DFT results

[DFT-r2SCAN] rhombohedral Ga2PdSc4Zn (R-3m), (11-20) surface, 4.7 Å thick: mean nearest-neighbor separation = 2.760 angstrom, separation of the film's two opposite outermost atomic planes = 2.740 angstrom, minimum interatomic distance = 2.608 angstrom
[N12-SX] stannite copper cadmium tin sulfide (I-42m): theoretical E_LUMO − E_HOMO = 1.112 eV